Q: What does LAK on r2SCAN geometries give for a Zn atom (bonded to 4 O; 3.31 Å from the defect) at an O vacancy (charge +2; the missing O was bonded to 2 In and 2 Ga; nearest metals Ga at 2.2 Å, In at 2.3 Å, Ga at 2.3 Å, In at 2.7 Å and Zn at 3.0 Å) in InGaZnO4 in the amorphous state (remark: such values missed their lab check; a learned potential made the glass; includes a lasting rearrangement of the glass)?
A: The ⁶⁷Zn NMR quadrupolar coupling parameter C_Q is -15.0 MHz.